First-principles data

| formula | symmetry | functional | remark | magnetic moment per atom [Bohr magnetons per atom] |
|---|---|---|---|---|
| ZnH4C4O4 | C2 | DFT-r2SCAN | - | 0.00 |
| Au2O | Pn-3m | DFT-r2SCAN | - | 0.00 |
| ordered Ba0.5Ca0.5RhH3 | #225 | DFT-PBEsol | - | 0.00 |
| C15 Co2Lu | - | DFT-r2SCAN | - | 0.73 |
| Ge2AsS2 | #12 | r²SCAN+D4 | - | 0.00 |
| calcium imide (CaNH) | #59 | DFT-r2SCAN | - | 0.00 |
| Ga2ZnCa2 | #63 | DFT-r2SCAN | - | 0.00 |
| RbN4Cl | #115 | r²SCAN+rVV10 | - | 0.00 |
| FeCo2O6 | #12 | DFT-r2SCAN | the magnetic order is undecided | 0.00 |
| AlAuHf | #186 | DFT-r2SCAN | - | 0.00 |
| Ru2LiSi2 | #139 | DFT-r2SCAN | - | 0.00 |
| CoTaB2 | #62 | DFT-r2SCAN | - | 0.00 |
| BaB2C5 | C2 | DFT-PBEsol | - | 0.00 |
| YCa3SbTe3 | #221 | DFT-HSE06 | - | 0.00 |
| TeIBr | #4 | r²SCAN+D4 | - | 0.00 |
| ordered K0.5Na0.5B5C | #87 | DFT-r2SCAN | - | 0.00 |
| Ru3VTa4 | #123 | r²SCAN+rVV10 | - | 0.00 |
| SnBiTe2 | #166 | r²SCAN+rVV10 | - | 0.00 |
| huntite-type SmAl3B4O12 | - | DFT-r2SCAN | 4f moments left out | 0.00 |
| diindium monoxide (In2O) | #164 | HSE06+D3 | - | 0.00 |
| Bi2SrLiBr | #129 | r²SCAN+rVV10 | - | 0.00 |
| RhLu2 | #139 | DFT-r2SCAN | - | 0.00 |
| Li2SrCu2As2 | R-3m | DFT-r2SCAN | - | 0.00 |
| PbMo2S4 | R-3m | DFT-r2SCAN | - | 0.00 |
| BeZn2H2F4 | #5 | HSE06+D3 | - | 0.00 |
| Be2Co | #139 | DFT-r2SCAN | - | 0.00 |
| MnLi3Br5 | #1 | r²SCAN+U | the magnetic order is undecided | 0.56 |
| alpha-Al4SiC4 | - | DFT-r2SCAN | - | 0.00 |
| Ag3K3Sb2 | #166 | r²SCAN+rVV10 | - | 0.00 |
| YBiNb2O8 | C2 | DFT-r2SCAN | - | 0.00 |
| Y2TeI | R-3m | r²SCAN+rVV10 | - | 0.00 |
| Nb2BaKO6 | #123 | DFT-r2SCAN | - | 0.00 |